{"compound": "Ag3 F12 Li1 Rb4", "space_group": "Im-3m, No. 229", "method": "r²SCAN", "formation energy from the elements [eV atom⁻¹]": -2.2}
{"compound": "Na2GaBS4", "space_group": "I-4", "method": "r²SCAN", "m_n* parallel to the (001) plane [m_e]": 0.63, "effective mass of electrons along the crystallographic c axis [m_e]": 0.66}
{"compound": "Br3 Cs2 F1 Pb1", "space_group": "Immm, No. 71", "method": "r²SCAN+rVV10", "EFG tensor eigenvalue V_zz for F [×10²¹ V/m²]": 5.51, "(V_xx − V_yy)/V_zz at the F site": 0.09}
{"compound": "Ga1 Rh2 Y1", "space_group": "Fm-3m, No. 225", "method": "r²SCAN", "distance between the nearest rhodium and gallium atoms [Å]": 2.78, "distance between the nearest yttrium and rhodium atoms [Å]": 2.78}